tetragonal CoFe6 (space group I4/mmm, tetragonal), (1 1 0) facet, 5.9 Å thick / DFT-PBEsol / work function Φ: 4.97 eV
hexagonal In2IrZn (space group P63/mmc, hexagonal), (11-20) facet, 11.1 Å thick / DFT-r2SCAN / work function Φ: 4.45 eV
TaMo2S6 (space group Cm), sheet, 1 layer / r²SCAN+D3(BJ) / work function Φ: 5.97 eV
cubic MgRhRuZr (space group F-43m, cubic), (1 1 0) facet, 8.9 Å thick / DFT-HSE06 / work function Φ: 4.14 eV
rhombohedral Co2Rh3Ru3 (space group R-3m, rhombohedral), (11-20) facet, 6.6 Å thick / DFT-r2SCAN (remark: doubtful) / work function Φ: 4.43 eV
orthorhombic InSb2Zr (space group Amm2, orthorhombic), (0 1 0) facet, 4.0 Å thick / DFT-PBEsol / work function Φ: 4.37 eV
VW2Si6 (space group C222), (001) surface, 19.3 Å film / optB88-vdW / work function Φ: 4.57 eV
tetragonal AlGa2LaMg (space group I-4m2, tetragonal), (1 0 0) facet, 10.8 Å thick / DFT (LDA) / work function Φ: 4.04 eV